Calculated properties

[DD-PBE0] interstitial H in a non-crystalline In-Ga-Zn mixed oxide (In:Ga:Zn = 1:3:2 by moles of metal), 168-atom sample no. 7 (remark: a learned potential made the glass; the activation energy is too high, to judge by measurements): E_m (long-range, from the deepest site), q = +1 = 1.17 eV
[HISS] an O vacancy in amorphous In-Ga oxide (In:Ga = 1:2), 180-atom sample no. 7 (remark: a learned potential made the glass; not checked against measurements): E_m (long-range, from the deepest site), q = +2 = 2.54 eV
[HISS] oxygen vacancy in amorphous InGaZnO4 (cooling rate 3 K/ps), 168-atom sample no. 6 (remark: a learned potential made the glass; not checked against measurements): E_m (long-range, from the deepest site), q = +2 = 1.73 eV
[HISS] oxygen vacancy (V_O) in amorphous indium gallium zinc oxide with In:Ga:Zn = 10:1:1, 177-atom sample no. 3 (remark: a learned potential made the glass; not checked against measurements; the highest saddle's energy is only estimated; corrected for the glass's own relaxation): E_m (long-range, from the deepest site), q = +2 = 1.47 eV
[HSE06 (relaxed in HSE06)] interstitial H in a non-crystalline In-Ga-Zn mixed oxide (In:Ga:Zn = 3:2:1 by moles of metal), 174-atom sample no. 8 (remark: a learned potential made the glass; the activation energy is too high, to judge by measurements): E_m (long-range, from the deepest site), q = +1 = 1.10 eV
[DD-PBE0] interstitial H in a non-crystalline In-Ga-Zn mixed oxide (In:Ga:Zn = 1:3:6 by moles of metal), 154-atom sample no. 7 (remark: a learned potential made the glass; the activation energy is too high, to judge by measurements): E_m (long-range, from the deepest site), q = +1 = 1.23 eV
[HSE06 (relaxed in HSE06)] interstitial H in amorphous In-Zn oxide (In:Zn = 1:2), 156-atom sample no. 4 (remark: a learned potential made the glass; the activation energy is too high, to judge by measurements): E_m (long-range, from the deepest site), q = +1 = 1.20 eV
[HISS] missing oxygen atom in amorphous In-Ga oxide with an In-to-Ga atomic ratio of 1:1, 180-atom sample no. 1 (remark: a learned potential made the glass; not checked against measurements; the highest saddle's energy is only estimated): E_m (long-range, from the deepest site), q = +2 = 1.83 eV
[r²SCAN] H_i defect in amorphous Ga-Zn oxide, cation ratio Ga:Zn = 2:1, mean over samples (remark: a learned potential made the glass; the activation energy is too high, to judge by measurements): E_m (long-range, from the deepest site), q = +1 = 1.28 eV
[r²SCAN] interstitial H in a non-crystalline In-Ga-Zn mixed oxide (In:Ga:Zn = 1:2:1 by moles of metal), 171-atom sample no. 6 (remark: a learned potential made the glass; the activation energy is too high, to judge by measurements): E_m (long-range, from the deepest site), q = +1 = 1.32 eV
[HISS] oxygen vacancy (V_O) in amorphous indium gallium zinc oxide with In:Ga:Zn = 4:1:1, 174-atom sample no. 4 (remark: a learned potential made the glass; not checked against measurements; the highest saddle's energy is only estimated; corrected for the glass's own relaxation): E_m (long-range, from the deepest site), q = +2 = 1.98 eV
[HISS] interstitial H in amorphous In-Ga oxide (In:Ga = 2:1), 180-atom sample no. 8 (remark: a learned potential made the glass; the activation energy is too high, to judge by measurements): E_m (long-range, from the deepest site), q = +1 = 1.58 eV
[r²SCAN] oxygen vacancy (V_O) in amorphous indium gallium zinc oxide with In:Ga:Zn = 5:1:6, 162-atom sample no. 7 (remark: a learned potential made the glass; not checked against measurements; corrected for the glass's own relaxation): E_m (long-range, from the deepest site), q = +2 = 1.17 eV
[HISS] missing oxygen atom in amorphous Ga-Zn oxide with an Ga-to-Zn atomic ratio of 1:2, 156-atom sample no. 1 (remark: a learned potential made the glass; not checked against measurements): E_m (long-range, from the deepest site), q = +2 = 1.71 eV
[HSE06 (relaxed in HSE06)] an O vacancy in amorphous Ga-Zn oxide (Ga:Zn = 5:1), 174-atom sample no. 6 (remark: a learned potential made the glass; not checked against measurements): E_m (long-range, from the deepest site), q = +2 = 1.92 eV
[HISS] interstitial H in a non-crystalline In-Ga-Zn mixed oxide (In:Ga:Zn = 2:3:1 by moles of metal), 174-atom sample no. 5 (remark: a learned potential made the glass; the activation energy is too high, to judge by measurements; the highest saddle's energy is only estimated): E_m (long-range, from the deepest site), q = +1 = 1.71 eV